Computed values

| Crystal | Space group | Case | Functional | Remark | Conduction band minimum below the vacuum level [eV] |
|---|---|---|---|---|---|
| SnPt3S8 | - | neutral antisite Pt on the S sublattice (site 1 of 4) in a sheet, supercell size: 36 atoms | HSE03+SOC | doubtful | 4.6 |
| KPbP(11-20) | P63mc, #186 | 6.2 Å thick layer | HSE06 | - | 2.9 |
| 12H-CdI2 | P-3m1, #164 | two-dimensional crystal, 2-layer | r2SCAN+D4 | - | 3.8 |
| RbHg2InTe4 | I222 | (010) surface, 13.2 Å film | rev-vdW-DF2 | - | 3.9 |
| SrSnS2 | Pmn21 | (100) surface, 8.3 Å film | HISS | - | 2.9 |
| SiP | R-3m, #166 | two-dimensional crystal, 3-layer | mTASK | - | 3.6 |
| Li3TaO4(010) | C2/m, #12 | 6.1 Å thick layer | r2SCAN+D3(BJ)-ATM | - | 2.2 |
| KLiRhF6 | P312 | (11-20) surface, 7.8 Å film | HSE06 | - | 7.1 |
| K2CdSiTe4(100) | I-42m, #121 | 12.7 Å thick layer | r2SCAN | - | 3.8 |
| SnGeO3 | R-3, #148 | two-dimensional crystal, 1 layer thick | rVV10 | - | 2.3 |
| AgAs2 | P21/c | (001) surface, 15.4 Å film | r2SCAN+D3(BJ) | - | 4.8 |
| RuInO4 | - | (001)-oriented slab, slab thickness of about 8 Å, surface indexed in the ordered cell | r2SCAN | not the ground state; doubtful | 5.5 |
| ordered BaSe0.5Te0.5(11-20) | R-3m, #166 | 4.8 Å thick layer | PBEsol | - | 1.9 |
| CaCuBi | - | (110)-oriented slab, roughly 9 Å in thickness, outermost Ca sites occupied by Mg | PBEsol | - | 3.9 |
| Cu2SnCl6 | R3, #146 | two-dimensional crystal, 1 layer thick | HSE06+D3 | - | 4.5 |
| Ga4AlN2P3(11-20) | R3m, #160 | 5.4 Å thick layer | r2SCAN+SOC | - | 4.4 |
| KLaS2(11-20) | R-3m, #166 | 12.7 Å thick layer | HSE06 | - | 1.7 |
| In2Ga4Te3S3 | Cm, #8 | two-dimensional crystal, 1 layer thick | vdW-DF-cx | doubtful | 3.9 |
| BaCuSb(11-20) | P63/mmc, #194 | 4.5 Å thick layer | N12 | - | 2.1 |
| HgS(100) | Pmmn, #59 | 6.3 Å thick layer | SCAN+rVV10 | - | 5.0 |
| WMo2SnS8 | Pm, #6 | two-dimensional crystal, 1 layer thick | mBEEF | - | 6.1 |
| Ba2PtAs2(010) | C2/m, #12 | 4.3 Å thick layer | WC | - | 1.7 |
| ordered Hf0.8Ti0.2S0.2Se1.8 | Cm, #8 | two-dimensional crystal, 1 layer thick | optB88-vdW | - | 5.4 |
| RhPoBr | - | neutral vacancy on the Po sublattice in a sheet, supercell size: 36 atoms | r2SCAN | doubtful | 4.1 |
| Hf2TiS5Se | - | two-dimensional crystal | sX-LDA | - | 5.5 |
| B2NP(100) | P-4m2, #115 | 10.1 Å thick layer | HISS | - | 4.5 |
| LiYF4(001) | I41/a, #88 | 5.3 Å thick layer | PBEsol | - | 1.8 |
| K2HgGeSe4(100) | I-42m, #121 | 4.0 Å thick layer | HSE06 | - | 3.1 |
| GaNbO4 | P2/c | (010) surface, 5.6 Å film | r2SCAN | doubtful: the cells may differ in a second way, such as a distortion that only some of them made, so their differences needn't come from the stated change | 3.7 |
| PtSSe | - | sheet | r2SCAN | doubtful | 4.4 |
| Cd2GeSe4(101) | I-42m, #121 | 15.7 Å thick layer | HISS | - | 4.0 |
| Li2CaAg2As2(10-11) | R-3m, #166 | 11.2 Å thick layer | PBEsol | - | 3.4 |